DFT results

## cubic La<sub>2</sub>InSi (space group Fm-3m)
SevenNet-0 (machine-learned potential) results
remark: doubtful: the cell is unstable against strain in DFT
C<sub>11</sub>: 46.00 GPa
C<sub>12</sub>: 51.90 GPa
C<sub>44</sub>: 10.08 GPa